Computed values

According to r²SCAN+rVV10, EuOBr (space group P4/nmm) has an imaginary dielectric function ε2 (interband only) at 0.5 eV of 5.3, an imaginary dielectric function ε2 (interband only) at 0.75 eV of 3.7, an imaginary dielectric function ε2 (interband only) at 1 eV of 2.2, an imaginary dielectric function ε2 (interband only) at 1.25 eV of 1.3, an imaginary dielectric function ε2 (interband only) at 1.5 eV of 1.1 and an imaginary dielectric function ε2 (interband only) at 2 eV of 0.81. According to r²SCAN+rVV10, Ag5Si2Te7 (space group Cc) has a ⟨V_Bader⟩(Ag) of 24.6 Å3, a ⟨V_Bader⟩(Si) of 16.9 Å3 and a ⟨V_Bader⟩(Te) of 37.1 Å3.